ScHf$_2$N$_3$ [Immm] was studied in LDA (remark: doubtful: it includes the strain energy of another functional's geometry), where its formation energy per atom equals -2.5 eV atom⁻¹. Within PBEsol, ordered Ba$_{0.5}$Sr$_{0.5}$Cu$_2$O$_2$ [I$\bar{4}$m2] is found to have a formation energy per atom of -1.4 eV atom⁻¹. ordered Cd$_{0.5}$Hg$_{0.25}$Zn$_{0.25}$Te$_{0.25}$Se$_{0.5}$S$_{0.25}$ [Pm] was studied in SevenNet-l3i5 (machine-learned potential), where its formation energy per atom equals -0.5 eV atom⁻¹. Within PET-OMat-S (machine-learned potential), Ti$_3$SnC [Pm$\bar{3}$m] is found to have a formation energy per atom of -0.6 eV atom⁻¹. InRhF6 [R-3] was studied in rev-vdW-DF2, where its formation energy per atom equals -2.0 eV atom⁻¹. Within PBEsol, Pb6SSe4Te [P3m1] is found to have a formation energy per atom of -0.5 eV atom⁻¹. Within HSE06, Pd5SbGe [P4/mmm] (remark: doubtful: it includes the strain energy of another functional's geometry) is found to have a formation energy per atom of -0.6 eV atom⁻¹. Within r2SCAN+rVV10, ZrPbPtS$_6$ [P3m1] is found to have a formation energy per atom of -0.8 eV atom⁻¹. Within SevenNet-0 (machine-learned potential), ScGaCO [R$\bar{3}$m] is found to have a formation energy per atom of -1.4 eV atom⁻¹. Within LDA, LaBr$_2$I [Cmcm] (remark: doubtful: it relaxed to a cell whose proportions differ from the given one's by over 8%) is found to have a formation energy per atom of -2.3 eV atom⁻¹. Within PBEsol, ordered Ti$_2$Ge$_{0.5}$Si$_{0.5}$ [I422] is found to have a formation energy per atom of -0.7 eV atom⁻¹. Within SCAN, TiPtZnIn [F$\bar{4}$3m] (remark: doubtful: it includes the strain energy of another functional's geometry) is found to have a formation energy per atom of -0.6 eV atom⁻¹. Ag$_2$HgPbTe$_4$ [I$\bar{4}$2m] was studied in r2SCAN+SOC, where its formation energy per atom equals -0.1 eV atom⁻¹. CaRu$_2$P$_2$ [I4/mmm] was studied in PBEsol, where its formation energy per atom equals -1.0 eV atom⁻¹. ordered PbSnSeS$_{0.5}$Te$_{0.5}$ [Cm] was studied in HSE06, where its formation energy per atom equals -0.4 eV atom⁻¹. LaAuZnSb$_2$ [P3m1] was studied in AM05, where its formation energy per atom equals -0.5 eV atom⁻¹.